Relaxed structures from a DFT study of interstitial In near the interface of amorphous HfO2 on amorphous In3GaZn2O8

They can include metastable forms and reference structures, such as a clean host or a free molecule. Learned potentials proposed many of the starting structures, and made any amorphous part.

A periodic cell (Ga10Hf40In31O160Zn20, charge +3), relaxed in r2SCAN:
261
Lattice="11 0 0 0 11 0 0 0 26.6804" pbc="T T T"
O 4.357 5.763 0.346
In 1.74 9.281 0.299
O 5.078 0.039 0.553
Ga 0.83 4.115 0.777
O 3.487 8.278 0.751
O 10.512 5.423 0.921
In 9.62 1.861 0.968
Zn 5.036 1.91 1.107
O 0.431 7.796 1.152
O 6.997 5.339 1.436
Zn 6.918 7.428 1.443
O 7.418 9.658 1.49
O 8.87 7.368 1.613
In 9.621 9.415 1.807
O 0.581 2.644 1.938
O 0.704 10.218 1.941
In 1.857 0.971 2.038
O 1.946 5.069 2.02
In 4.859 9.522 1.98
In 3.664 6.524 2.131
Zn 7.208 0.443 2.218
In 8.882 5.277 2.32
O 3.557 2.169 2.444
Ga 0.743 6.475 2.437
O 9.231 0.422 2.478
O 6.412 2.289 2.498
Zn 5.929 4.137 2.451
O 9.134 3.216 2.747
O 5.394 7.627 2.782
O 3.131 10.42 2.962
Zn 3.017 3.816 3.294
O 2.128 7.34 3.343
O 4.599 5.022 3.476
O 5.792 10.732 3.54
O 10.522 5.891 3.68
In 1.556 9.253 3.737
Zn 4.256 0.88 3.823
Zn 7.757 2.413 3.918
O 10.281 9.09 3.912
In 10.981 3.42 3.958
O 0.694 1.284 4.237
O 7.904 5.625 4.228
In 9.961 0.133 4.497
In 5.791 6.563 4.644
In 9.245 7.374 4.644
O 1.857 3.851 4.827
O 8.028 0.693 4.912
O 7.292 8.073 4.927
In 6.655 9.944 5.276
O 3.499 1.298 5.5
O 7.047 3.08 5.62
O 9.79 3.64 5.635
O 3.864 6.848 5.695
Ga 8.094 4.625 5.816
O 1.902 9.257 5.805
In 1.546 1.265 6.183
In 2.606 5.228 6.185
O 6.311 5.45 6.326
O 4.782 9.669 6.383
O 10.726 0.04 6.503
O 9.941 7.901 6.54
Ga 3.406 8.407 6.519
Zn 5.473 3.555 6.741
Ga 4.257 0.371 6.898
In 7.634 1.44 6.893
Zn 0.328 9.169 6.935
O 7.536 10.36 7.133
O 5.574 1.548 7.365
O 3.785 4.094 7.435
O 1.001 5.498 7.443
O 8.792 5.271 7.46
In 10.559 3.946 7.648
O 0.85 2.248 7.925
Ga 9.195 6.997 7.896
O 2.756 0.352 7.976
O 9.074 2.305 8.051
Zn 6.462 5.974 8.118
O 2.947 8.013 8.297
In 10.298 0.581 8.502
O 7.587 7.502 8.724
O 6.348 4.007 8.756
Zn 1.473 6.645 8.924
In 7.042 9.58 8.945
O 0.482 9.695 8.884
Zn 5.448 1.322 9.339
Zn 2.161 1.98 9.316
O 10.451 7.012 9.295
In 4.356 4.356 9.436
In 2.637 9.775 9.403
O 5.143 10.374 9.516
O 8.992 10.059 9.638
O 7.287 1.274 9.738
O 5.316 6.361 9.721
In 8.033 3.314 9.757
O 10.049 4.177 9.806
O 3.986 2.354 9.948
Ga 10.29 8.784 10.117
O 2.682 5.451 10.158
O 10.349 1.188 10.475
Ga 9.751 5.81 10.74
O 1.67 7.865 10.679
In 3.734 7.184 10.772
O 2.288 0.216 10.92
In 6.958 6.994 10.965
O 1.632 2.755 11.162
O 7.949 5.181 11.161
O 6.869 9.075 11.175
In 8.45 0.544 11.251
O 9.108 7.55 11.283
O 3.858 9.134 11.376
Ga 5.404 10.142 11.46
Zn 0.514 0.238 11.689
In 10.6 2.946 11.716
O 8.515 2.648 11.833
O 10.72 9.47 11.897
In 3.597 1.875 12.003
In 2.009 4.621 11.999
O 10.884 5.232 12.121
O 5.513 0.88 12.236
O 3.996 3.953 12.203
O 5.19 6.726 12.455
Zn 2.67 10.109 12.514
In 0.967 7.861 12.601
Zn 8.03 4.177 12.923
In 8.953 8.703 13.035
O 8.178 10.729 13.137
O 10.804 1.27 13.152
Ga 4.96 5.065 13.243
O 2.064 6.204 13.411
O 5.354 9.789 13.595
O 2.757 0.715 13.678
O 1.056 3.616 13.817
O 6.383 4.118 13.826
O 10.491 7.386 13.937
Zn 5.761 7.908 13.973
O 2.436 8.661 13.95
O 7.604 7.566 14.05
Hf 6.325 0.449 14.252
Hf 0.028 5.419 14.344
O 9.265 4.412 14.391
Zn 9.617 0.531 14.649
Hf 1.077 1.786 14.749
O 4.306 5.349 14.984
In 3.67 9.97 14.97
O 5.19 1.952 15.127
Hf 2.921 6.839 15.204
O 0.342 10.75 15.355
O 7.913 0.337 15.545
Zn 8.311 6.756 15.605
O 4.634 8.078 15.648
O 10.365 2.242 15.712
Hf 5.804 3.934 15.802
O 1.5 5.576 15.888
O 5.446 10.671 16.059
O 2.386 2.389 16.204
O 9.999 5.916 16.187
O 7.467 2.819 16.398
Hf 9.265 3.815 16.424
O 6.914 5.497 16.377
O 2.774 10.789 16.592
O 1.99 7.933 16.771
Hf 4.21 1.311 16.894
Hf 0.944 9.764 16.968
O 7.594 7.964 17.091
O 4.565 3.433 17.324
Hf 5.775 8.914 17.259
Hf 7.808 1.006 17.43
O 10.565 8.233 17.537
O 0.07 4.09 17.592
Hf 0.534 6.384 17.589
O 9.56 10.715 17.747
Hf 1.966 3.377 17.895
O 8.636 4.701 18.171
O 5.883 1.313 18.262
O 9.198 2.132 18.34
Hf 7.102 6.012 18.361
O 5.231 7.407 18.424
Hf 8.916 8.867 18.505
O 7.172 10.123 18.472
O 4.522 9.914 18.588
O 3.292 1.945 18.715
O 2.13 5.239 18.682
O 1.164 10.681 18.726
O 0.838 2.204 19.174
O 5.956 4.814 19.296
Hf 10.408 0.64 19.41
Hf 5.187 3.037 19.479
Hf 10.049 3.759 19.482
O 10.686 5.95 19.487
O 8.281 7.215 19.553
Hf 3.744 8.252 19.654
O 1.636 7.845 19.77
O 9.935 9.537 20.138
Hf 5.878 10.819 20.076
Hf 2.434 0.783 20.199
O 6.795 2.398 20.479
Hf 1.553 5.865 20.637
O 8.64 4.585 20.69
O 3.694 6.543 20.685
O 4.475 1.101 20.755
O 9.759 2.074 20.803
O 2.731 9.851 20.876
O 5.089 9.104 21.009
O 0.573 0.285 21.144
O 0.446 4.104 21.073
O 4.317 3.736 21.185
Hf 9.312 6.389 21.194
Hf 0.718 9.15 21.253
O 7.364 10.668 21.34
O 2.268 2.038 21.791
O 0.142 7.064 21.848
Hf 7.51 3.468 21.974
O 8.051 7.654 22.116
Hf 0.275 2.252 22.188
Hf 4.429 5.538 22.305
O 6.448 5.207 22.411
O 2.266 5.69 22.537
Hf 4.145 2.216 22.716
Hf 3.888 9.225 22.737
Hf 8.244 9.569 22.676
O 1.965 8.617 22.881
O 10.25 9.422 22.858
O 8.917 5.418 23.078
O 4.196 0.126 23.179
O 6.207 2.387 23.249
O 8.918 2.672 23.305
O 4.795 7.427 23.313
O 4.034 4.092 23.667
O 0.59 0.746 23.785
Hf 7.299 6.614 23.83
O 0.453 3.338 23.885
Hf 1.366 6.892 23.856
O 7.31 8.681 24.275
O 8.628 10.967 24.261
O 3.222 1.91 24.63
Hf 9.714 4.272 24.605
Hf 7.529 1.738 24.709
Hf 10.516 10.289 24.743
O 6.141 0.222 24.947
O 10.953 5.954 24.937
O 3.76 9.261 24.911
O 5.774 5.831 25.002
O 2.816 6.328 25.068
Hf 4.137 0.193 25.331
Hf 1.174 1.932 25.335
O 0.601 8.542 25.281
O 8.04 3.535 25.529
O 8.447 6.252 25.5
Hf 3.849 4.328 25.64
Hf 4.501 7.403 25.622
Hf 7.289 9.912 26.088
O 10.592 3.152 26.232
O 9.296 9.177 26.238
O 10.852 0.591 26.263
O 2.167 3.545 26.338
Zn 6.745 4.711 26.32
O 5.296 3.162 26.367
Hf 10.06 7.154 26.38
O 2.389 0.352 26.557
O 6.06 8.307 26.561
O 7.928 0.977 26.665

A periodic cell (Ga10Hf40In31O160Zn20, charge +2, net moment 1 μB), relaxed in r2SCAN:
261
Lattice="11 0 0 0 11 0 0 0 26.6804" pbc="T T T"
O 4.346 5.715 0.337
In 1.737 9.255 0.296
O 5.086 10.977 0.519
O 3.481 8.24 0.736
Ga 0.83 4.085 0.757
O 10.501 5.387 0.898
In 9.611 1.834 0.955
Zn 5.05 1.86 1.065
O 0.419 7.764 1.137
O 6.975 5.29 1.432
Zn 6.91 7.39 1.439
O 7.425 9.624 1.48
O 8.861 7.328 1.598
In 9.627 9.381 1.8
O 0.556 2.621 1.909
O 0.712 10.187 1.929
O 1.932 5.023 2.026
In 4.852 9.483 1.98
In 1.84 0.952 2.068
In 3.66 6.473 2.123
Zn 7.218 0.386 2.263
In 8.868 5.24 2.301
O 3.55 2.156 2.385
Ga 0.738 6.446 2.424
O 9.234 0.392 2.468
O 6.373 2.229 2.516
Zn 5.92 4.09 2.474
O 9.106 3.179 2.731
O 5.387 7.583 2.769
O 3.142 10.402 2.957
Zn 3.008 3.763 3.321
O 2.127 7.308 3.322
O 4.578 4.983 3.484
O 5.809 10.666 3.543
O 10.519 5.838 3.663
In 1.575 9.224 3.745
Zn 4.32 0.887 3.757
Zn 7.748 2.371 3.922
In 10.958 3.419 3.939
O 10.29 9.059 3.89
O 0.719 1.275 4.179
O 7.884 5.594 4.2
In 9.984 0.117 4.483
In 5.779 6.537 4.648
In 9.245 7.344 4.628
O 8.033 0.646 4.921
O 1.845 3.774 4.875
O 7.288 8.033 4.938
In 6.678 9.905 5.316
O 3.558 1.393 5.407
O 7.025 3.04 5.613
O 9.768 3.611 5.628
O 3.877 6.835 5.726
Ga 8.063 4.597 5.792
O 1.915 9.169 5.809
In 1.579 1.434 6.126
In 2.627 5.201 6.2
O 6.286 5.407 6.323
O 4.777 9.687 6.354
O 10.758 0.11 6.462
O 9.912 7.954 6.503
Ga 3.436 8.401 6.544
Ga 4.261 0.414 6.792
Zn 5.465 3.524 6.785
In 7.633 1.419 6.897
Zn 0.311 9.221 6.876
O 7.533 10.344 7.2
O 5.578 1.519 7.407
O 8.762 5.315 7.394
O 0.998 5.516 7.409
O 3.783 4.093 7.489
In 10.523 3.989 7.642
O 2.742 0.428 7.817
Ga 9.104 7.067 7.838
O 0.843 2.314 7.923
O 9.046 2.302 8.08
Zn 6.526 5.951 8.112
O 3.029 8.058 8.381
In 10.332 0.606 8.483
O 7.548 7.563 8.731
O 6.38 3.978 8.762
O 0.522 9.773 8.795
Zn 1.389 6.623 8.917
In 7.063 9.68 9.067
O 10.345 6.953 9.197
Zn 2.195 2.026 9.28
In 2.643 9.938 9.334
Zn 5.39 1.249 9.38
In 4.392 4.385 9.493
O 4.915 10.309 9.613
O 5.415 6.305 9.726
O 7.248 1.112 9.759
In 8.021 3.274 9.771
O 10.027 4.21 9.79
O 9.116 10.014 9.752
O 4.011 2.41 9.938
Ga 10.482 8.706 10.079
O 2.722 5.623 10.153
In 3.833 7.388 10.39
O 10.355 1.25 10.464
O 1.24 7.928 10.531
O 2.364 0.446 10.71
Ga 9.798 5.882 10.744
In 7.027 7.062 11.012
O 6.703 9.114 11.133
O 1.637 2.894 11.203
O 8.03 5.268 11.198
In 8.506 0.514 11.27
O 9.259 7.691 11.312
Zn 0.689 0.397 11.534
In 10.595 3.044 11.615
O 3.523 9.002 11.61
Ga 5.132 10.051 11.557
O 8.507 2.662 11.824
In 3.517 1.85 11.973
In 2.083 4.774 11.991
O 10.922 5.238 12.12
O 4.02 3.969 12.186
O 5.363 0.837 12.291
O 0.034 9.702 12.292
O 5.368 6.729 12.468
In 1.477 8.078 12.542
Zn 8.07 4.24 12.925
In 9.203 8.76 13.111
O 10.915 1.357 13.195
Ga 4.999 5.093 13.213
O 8.243 10.764 13.174
O 2.299 6.359 13.412
O 5.457 9.743 13.546
O 2.559 0.764 13.74
O 6.413 4.106 13.812
O 10.765 7.499 13.839
O 1.221 3.882 13.887
Zn 0.984 10.437 13.854
Zn 5.896 7.869 13.972
O 7.769 7.661 14.058
Hf 6.377 0.458 14.221
Hf 0.052 5.613 14.339
O 9.304 4.544 14.385
O 2.174 8.756 14.488
Zn 9.611 0.731 14.703
Hf 1.135 2.158 14.721
In 3.726 10.085 14.674
O 4.352 5.345 14.994
O 5.215 1.96 15.117
Hf 3.025 6.871 15.319
O 0.144 10.646 15.516
O 7.922 0.43 15.564
Zn 8.331 6.79 15.619
O 4.717 8.101 15.584
O 10.402 2.357 15.683
Hf 5.827 3.939 15.78
O 1.498 5.722 15.915
O 5.474 10.67 15.983
O 2.424 2.429 16.245
O 10.029 6 16.212
O 7.506 2.87 16.408
Hf 9.275 3.922 16.427
O 6.958 5.504 16.362
O 2.857 10.783 16.452
Hf 4.241 1.294 16.866
Hf 1.184 9.676 16.958
O 2.261 7.856 17.144
O 7.597 7.981 17.079
Hf 5.759 8.936 17.214
O 4.611 3.427 17.329
Hf 7.801 1.051 17.457
O 10.656 8.274 17.526
O 0.105 4.121 17.599
Hf 0.586 6.412 17.673
O 9.446 10.758 17.81
Hf 1.988 3.365 17.958
O 8.65 4.742 18.184
O 5.88 1.296 18.253
O 9.237 2.172 18.32
Hf 7.083 6.043 18.349
O 5.223 7.391 18.364
Hf 8.939 8.872 18.459
O 4.469 9.902 18.534
O 7.132 10.088 18.472
O 3.316 1.914 18.706
O 2.154 5.215 18.741
O 1.196 10.666 18.658
O 0.859 2.177 19.176
O 5.962 4.828 19.298
Hf 10.422 0.63 19.383
Hf 5.212 3.031 19.461
Hf 10.048 3.754 19.481
O 10.675 5.925 19.521
O 8.284 7.225 19.538
Hf 3.657 8.193 19.527
O 1.552 7.79 19.791
O 9.95 9.518 20.111
Hf 5.851 10.731 20.055
Hf 2.459 0.741 20.179
O 6.827 2.426 20.455
O 4.495 1.069 20.74
O 8.653 4.567 20.698
Hf 1.533 5.831 20.681
O 3.661 6.555 20.677
O 9.771 2.036 20.788
O 2.714 9.791 20.82
O 5.055 9.037 20.927
O 0.591 0.247 21.112
O 0.46 4.059 21.074
O 4.304 3.711 21.156
Hf 9.289 6.383 21.192
Hf 0.697 9.12 21.254
O 7.32 10.638 21.348
O 2.279 1.993 21.772
O 0.115 7.023 21.89
Hf 7.511 3.463 21.979
O 8.024 7.639 22.115
Hf 0.286 2.208 22.173
Hf 4.421 5.51 22.272
O 6.435 5.188 22.397
O 2.269 5.669 22.557
Hf 4.152 2.177 22.692
Hf 3.891 9.164 22.676
Hf 8.218 9.553 22.681
O 10.229 9.403 22.846
O 1.962 8.59 22.865
O 4.187 0.066 23.14
O 8.887 5.391 23.077
O 6.205 2.361 23.228
O 8.917 2.642 23.296
O 4.814 7.386 23.287
O 4.035 4.061 23.639
O 0.586 0.71 23.77
Hf 7.271 6.595 23.827
O 0.457 3.301 23.864
Hf 1.356 6.88 23.868
O 7.287 8.665 24.273
O 8.621 10.949 24.254
O 3.224 1.866 24.595
Hf 9.718 4.233 24.584
Hf 7.518 1.715 24.702
Hf 10.503 10.26 24.738
O 6.131 0.2 24.922
O 10.937 5.926 24.924
O 3.763 9.208 24.875
O 5.757 5.79 24.997
O 2.809 6.302 25.067
Hf 4.127 0.139 25.296
Hf 1.178 1.893 25.325
O 0.594 8.515 25.269
O 8.04 3.514 25.513
O 8.42 6.245 25.495
Hf 3.858 4.291 25.616
Hf 4.492 7.371 25.619
Hf 7.268 9.893 26.092
O 10.59 3.116 26.204
O 9.283 9.15 26.224
O 10.846 0.559 26.25
O 5.307 3.111 26.321
O 2.166 3.52 26.309
Zn 6.74 4.678 26.315
Hf 10.039 7.124 26.371
O 2.387 0.316 26.522
O 7.917 0.957 26.65
O 6.057 8.267 26.555

A periodic cell (Ga10Hf40In31O160Zn20, charge +2, net moment 1 μB), relaxed in r2SCAN:
261
Lattice="11 0 0 0 11 0 0 0 26.6804" pbc="T T T"
O 4.36 5.754 0.329
In 1.75 9.278 0.293
O 5.09 0.025 0.531
O 3.498 8.271 0.732
Ga 0.832 4.113 0.765
O 10.508 5.413 0.893
In 9.621 1.857 0.958
Zn 5.05 1.897 1.096
O 0.445 7.779 1.129
O 7 5.331 1.422
Zn 6.925 7.423 1.429
O 7.426 9.656 1.474
O 8.877 7.363 1.579
In 9.63 9.407 1.8
O 0.58 2.639 1.913
O 0.713 10.205 1.926
O 1.949 5.061 2.011
In 4.864 9.516 1.972
In 1.851 0.967 2.052
In 3.674 6.512 2.12
Zn 7.224 0.424 2.249
In 8.888 5.278 2.306
O 3.563 2.164 2.423
Ga 0.755 6.475 2.429
O 9.243 0.414 2.465
O 6.422 2.276 2.486
Zn 5.944 4.127 2.454
O 9.136 3.214 2.723
O 5.403 7.619 2.76
O 3.139 10.414 2.949
Zn 3.026 3.805 3.295
O 2.142 7.34 3.325
O 4.604 5.014 3.461
O 5.798 10.717 3.531
O 10.53 5.884 3.662
In 1.569 9.25 3.745
Zn 4.272 0.879 3.805
Zn 7.771 2.415 3.909
In 10.982 3.42 3.942
O 10.291 9.078 3.896
O 0.708 1.279 4.204
O 7.908 5.621 4.209
In 9.975 0.123 4.493
In 5.797 6.564 4.635
In 9.257 7.368 4.65
O 1.861 3.828 4.827
O 8.037 0.69 4.894
O 7.3 8.071 4.906
In 6.665 9.939 5.279
O 3.513 1.306 5.475
O 7.05 3.079 5.602
O 9.791 3.64 5.62
O 3.878 6.843 5.685
Ga 8.096 4.626 5.804
O 1.92 9.229 5.808
In 1.558 1.321 6.16
In 2.61 5.226 6.177
O 6.318 5.447 6.313
O 4.793 9.669 6.379
O 10.756 0.056 6.487
O 9.95 7.921 6.537
Ga 3.427 8.395 6.528
Zn 5.477 3.552 6.729
Ga 4.26 0.375 6.876
In 7.644 1.443 6.881
Zn 0.347 9.182 6.934
O 7.556 10.362 7.127
O 5.582 1.545 7.352
O 3.784 4.08 7.421
O 8.802 5.287 7.44
O 1.001 5.514 7.426
In 10.56 3.959 7.639
O 0.857 2.269 7.918
Ga 9.205 7.011 7.892
O 2.764 0.375 7.958
O 9.08 2.313 8.042
Zn 6.479 5.975 8.107
O 2.98 8.011 8.315
In 10.31 0.587 8.488
O 6.358 4.006 8.737
O 7.594 7.508 8.718
Zn 1.476 6.649 8.916
In 7.052 9.588 8.941
O 0.503 9.705 8.88
Zn 5.449 1.32 9.323
Zn 2.171 1.999 9.305
O 10.46 7.016 9.291
In 4.365 4.361 9.419
In 2.66 9.801 9.387
O 5.136 10.37 9.515
O 9.009 10.058 9.629
O 7.288 1.267 9.727
O 5.33 6.357 9.709
In 8.034 3.312 9.75
O 10.052 4.183 9.8
O 3.997 2.361 9.944
O 2.688 5.455 10.145
Ga 10.312 8.788 10.114
O 10.353 1.193 10.465
Ga 9.757 5.814 10.738
In 3.742 7.205 10.726
O 1.67 7.871 10.676
O 2.304 0.229 10.915
In 6.966 7.002 10.956
In 8.454 0.537 11.24
O 1.639 2.764 11.16
O 7.954 5.183 11.16
O 6.885 9.09 11.179
O 9.119 7.552 11.28
O 3.868 9.136 11.405
Ga 5.411 10.149 11.457
Zn 0.521 0.243 11.671
In 10.603 2.951 11.693
O 8.518 2.645 11.828
O 10.727 9.477 11.9
In 3.606 1.876 11.996
In 2.019 4.633 11.987
O 10.889 5.227 12.123
O 5.526 0.885 12.242
O 3.997 3.952 12.213
O 5.198 6.73 12.447
Zn 2.657 10.112 12.51
In 0.98 7.867 12.602
Zn 8.039 4.178 12.914
In 8.96 8.707 13.029
O 10.819 1.277 13.143
O 8.193 10.745 13.145
Ga 4.971 5.071 13.231
O 2.063 6.202 13.42
O 5.382 9.792 13.604
O 2.765 0.711 13.685
O 1.073 3.623 13.829
O 6.392 4.12 13.823
O 10.501 7.384 13.938
Zn 5.768 7.904 13.958
O 2.437 8.657 13.976
O 7.613 7.575 14.057
Hf 6.344 0.453 14.243
Hf 0.042 5.42 14.339
O 9.27 4.419 14.391
Zn 9.627 0.525 14.633
Hf 1.083 1.793 14.733
O 4.319 5.353 14.981
In 3.687 9.98 14.953
O 5.201 1.955 15.129
Hf 2.933 6.841 15.204
O 0.35 10.749 15.357
O 7.926 0.338 15.55
Zn 8.328 6.753 15.595
O 4.645 8.08 15.645
O 10.37 2.24 15.707
Hf 5.809 3.937 15.793
O 1.514 5.574 15.894
O 5.459 10.676 16.063
O 2.395 2.379 16.202
O 10.012 5.916 16.188
O 7.474 2.823 16.398
Hf 9.275 3.813 16.413
O 6.924 5.498 16.371
O 2.793 10.778 16.593
O 2.006 7.923 16.786
Hf 4.219 1.31 16.886
Hf 0.966 9.761 16.958
O 7.602 7.962 17.088
Hf 5.783 8.913 17.247
O 4.569 3.436 17.32
Hf 7.813 1.007 17.426
O 10.576 8.237 17.53
O 0.081 4.086 17.587
Hf 0.546 6.386 17.582
O 9.561 10.717 17.747
Hf 1.977 3.376 17.884
O 8.647 4.7 18.164
O 5.888 1.315 18.261
O 9.208 2.132 18.336
Hf 7.114 6.011 18.351
O 5.238 7.407 18.417
Hf 8.925 8.867 18.494
O 7.179 10.122 18.467
O 4.53 9.912 18.583
O 3.301 1.946 18.71
O 2.141 5.235 18.681
O 1.171 10.678 18.719
O 0.848 2.201 19.166
O 5.962 4.818 19.287
Hf 10.416 0.639 19.401
Hf 5.194 3.04 19.47
Hf 10.059 3.757 19.471
O 10.695 5.948 19.481
O 8.292 7.214 19.545
Hf 3.751 8.25 19.641
O 1.642 7.843 19.764
O 9.941 9.535 20.133
Hf 5.883 10.816 20.065
Hf 2.442 0.783 20.19
O 6.804 2.406 20.472
Hf 1.56 5.861 20.629
O 4.484 1.101 20.747
O 8.648 4.584 20.676
O 3.703 6.544 20.677
O 9.768 2.072 20.795
O 2.74 9.85 20.864
O 5.098 9.1 21
O 0.581 0.282 21.136
O 0.452 4.102 21.066
O 4.32 3.737 21.173
Hf 9.322 6.385 21.184
Hf 0.726 9.149 21.242
O 7.369 10.668 21.33
O 2.275 2.037 21.782
O 0.15 7.061 21.841
Hf 7.522 3.472 21.967
O 8.061 7.65 22.105
Hf 0.281 2.25 22.182
Hf 4.436 5.538 22.296
O 6.453 5.208 22.397
O 2.273 5.689 22.527
Hf 4.153 2.215 22.704
Hf 3.897 9.223 22.726
Hf 8.255 9.567 22.662
O 10.262 9.417 22.847
O 1.975 8.615 22.868
O 8.919 5.409 23.062
O 4.197 0.124 23.166
O 6.214 2.387 23.234
O 8.931 2.668 23.292
O 4.807 7.424 23.3
O 4.041 4.09 23.653
O 0.597 0.745 23.775
Hf 7.304 6.614 23.82
Hf 1.373 6.893 23.846
O 0.463 3.338 23.873
O 8.639 10.966 24.24
O 7.319 8.682 24.258
O 3.232 1.911 24.618
Hf 9.722 4.269 24.595
Hf 7.538 1.732 24.694
Hf 10.523 10.285 24.735
O 6.148 0.22 24.926
O 10.959 5.952 24.918
O 3.773 9.257 24.896
O 5.78 5.824 24.988
O 2.824 6.326 25.051
Hf 4.143 0.191 25.32
Hf 1.181 1.925 25.33
O 0.612 8.54 25.267
O 8.04 3.535 25.508
O 8.454 6.249 25.48
Hf 3.856 4.319 25.627
Hf 4.508 7.398 25.613
Hf 7.294 9.914 26.079
O 10.593 3.141 26.211
O 9.301 9.175 26.219
O 10.858 0.584 26.252
O 5.3 3.15 26.35
O 2.167 3.549 26.319
Zn 6.745 4.702 26.311
Hf 10.065 7.152 26.367
O 2.395 0.349 26.538
O 6.075 8.297 26.538
O 7.939 0.975 26.638
